{"compound": "AgLaLi2", "space_group": "Cmcm", "method": "r²SCAN", "ΔHf [eV atom⁻¹]": -0.10}
{"compound": "C3N6Sc2", "space_group": "P63/mcm", "system": "gap: HSE06, wavelength: 589, thickness: 500", "method": "an independent-particle absorption spectrum (r²SCAN, shifted to HSE06's gap)", "calculated energy of the absorption threshold above the fundamental gap [eV]": 0.19, "RI at 589 nm": 2.12, "optical anisotropy Δn (589 nm)": 0.948}
{"compound": "AgF6K2Tl", "space_group": "R3", "method": "HSE", "calculated Eg (direct) [eV]": 3.52}
{"compound": "Sc2BN", "space_group": "Cmcm", "method": "PBEsol, fully quasi-harmonic", "full-QHA αV/3 at 300 K (PBEsol) [×10⁻⁶ K⁻¹]": 7.5}
{"compound": "AlCo2Sc", "space_group": "Fm-3m", "method": "r²SCAN", "fraction of incident solar radiation absorbed by a flat surface [%]": 48, "plasmonic figure of merit −ε′/ε″ at 633 nm": 0.00, "optical reflectivity at a wavelength of 633 nm [%]": 51, "visible light transmission (VLT) at 10 nm film thickness [%]": 25, "reflectance contrast between polarisations at 633 nm [points]": 0, "intermediate-to-maximum principal plasma frequency ratio": 1}
{"compound": "Ac4Ir3", "space_group": "I-43d", "method": "r²SCAN", "ΔHf [eV atom⁻¹]": -0.67}
{"compound": "Zr3P2Te", "space_group": "R-3m", "method": "GGA-PBEsol", "volume per atom [Å3/atom]": 19.8}
{"compound": "Lu3MgRu2", "space_group": "P4/mmm", "method": "r²SCAN", "net spin moment [Bohr magnetons per atom]": 0.00}
{"compound": "ordered Sn0.5Ge0.5Se", "space_group": "Pmc21", "method": "DD-r²SCANH with spin-orbit coupling", "calculated bandgap energy [eV]": 1.15}
{"compound": "Na6SbSn", "space_group": "P3m1", "method": "r²SCAN, from the Fermi surface", "mean free-carrier plasma frequency ωpl [eV]": 2.00}
{"compound": "cubic perovskite CsMgCl3", "space_group": "Pm-3m", "method": "LDA", "TDDFT reflectance at 58.4 nm [%]": 13.6, "TDDFT reflectance at 30.4 nm [%]": 0.38, "1/α at 58.4 nm (TDDFT) [nm]": 10.1, "1/α at 30.4 nm (TDDFT) [nm]": 165.0}
{"compound": "Cl6Cs2Zr", "space_group": "Fm-3m", "method": "r²SCAN+rVV10", "net spin moment [Bohr magnetons per atom]": 0.00}
{"compound": "CdCs2Se4Ti", "space_group": "C2/c", "method": "r²SCAN with independent particles and HSE06's gap, at 589 nm", "Δn at 589 nm (for hν < direct Eg)": 0.104, "index of refraction at λ = 589 nm (if hν is below the direct bandgap)": 2.41}
{"compound": "vacancy-ordered double perovskite Br6HfRb2", "method": "DD-r²SCANH with spin-orbit coupling", "calculated bandgap energy [eV]": 5.48}
{"compound": "ordered NiGa0.5Al0.5", "space_group": "Fm-3m", "method": "r²SCAN", "ΔHf [eV atom⁻¹]": -0.52}
{"compound": "Hf2GeN2I4", "space_group": "Amm2", "method": "r²SCAN+D4", "volume per atom [Å3/atom]": 27.9}
{"compound": "BeCoNiSi", "space_group": "P42/mmc", "method": "r²SCAN", "volume per atom [Å3/atom]": 9.7}
{"compound": "Sr2AgPBr2", "space_group": "R-3m", "method": "r²SCAN+rVV10", "net spin moment [Bohr magnetons per atom]": 0.00}
{"compound": "Ca3AsN", "space_group": "Pnma", "method": "r²SCAN+rVV10", "net spin moment [Bohr magnetons per atom]": 0.00}
{"compound": "matlockite-type BrFPb", "method": "HSE", "calculated bandgap energy [eV]": 3.59}
{"compound": "Au3Rb", "space_group": "P6/mmm", "method": "r²SCAN", "net spin moment [Bohr magnetons per atom]": 0.00}
{"compound": "KNbO6W", "space_group": "Cc", "method": "r²SCAN, of the electrons alone, at long wavelengths", "n": 2.066, "birefringence": 0.129}
{"compound": "BaAg2GeAs", "space_group": "I4mm", "method": "GGA-PBEsol", "square-wire resistivity ρ (w = 8 nm, T = 300 K) [μΩ cm]": 43.3}
{"compound": "1T-SiTe2", "space_group": "P-3m1", "method": "r²SCAN", "net spin moment [Bohr magnetons per atom]": 0.00}
{"compound": "AuS2Sm", "space_group": "R-3m", "method": "r²SCAN", "ΔHf [eV atom⁻¹]": -1.47}
{"compound": "InSBr", "space_group": "Pmmn", "method": "r²SCAN+rVV10", "hole effective mass in the heaviest direction [mₑ]": 44.56, "splitting between the top two valence bands at the VBM [eV]": 0.42, "minimum energy separation to the next conduction band for states near the CBM [eV]": 0.00, "minimum VB1–VB2 splitting over states near the VBM [eV]": 0.35, "avg. intralayer hole eff. mass [mₑ]": 0.67}
{"compound": "C4CaO4", "space_group": "C2/m", "system": "gap: HSE06, wavelength: 589, thickness: 500", "method": "an independent-particle absorption spectrum (r²SCAN, shifted to HSE06's gap)", "calculated energy of the absorption threshold above the fundamental gap [eV]": 0.18, "α(589 nm) [per μm]": 0.00, "theoretical maximum solar cell efficiency for a film 500 nm thick [%]": 0.1, "RI at 589 nm": 1.87, "optical anisotropy Δn (589 nm)": 0.572, "Abbe number (νd)": 16.7}
{"compound": "tetragonal Na2S4SnZn", "method": "r²SCAN+rVV10", "calculated density [g/cm^3]": 3.11, "energy relative to the most stable decomposition products [meV atom⁻¹]": 48, "cohesive energy (E_coh) [eV atom⁻¹]": 3.45}
{"compound": "MgO", "space_group": "Fm-3m", "measured": "band gap = 7.83 eV", "method": "HSE", "calculated bandgap energy [eV]": 6.56}
{"compound": "Li3NbS4", "space_group": "I-42m", "method": "an independent-particle absorption spectrum (r²SCAN, shifted to HSE06's gap)", "optical anisotropy Δn (589 nm)": 0.005, "RI at 589 nm": 2.36, "calculated energy of the absorption threshold above the fundamental gap [eV]": 0.19}
{"compound": "BaGeNaNi", "space_group": "Cmcm", "method": "r²SCAN, for the best-conducting or the mean polarisation", "lowest plasmon energy (best-conducting or mean polarization) [eV]": 8.37}
{"compound": "Cl6SrTi", "space_group": "R3", "method": "r²SCAN+rVV10", "net spin moment [Bohr magnetons per atom]": 0.00}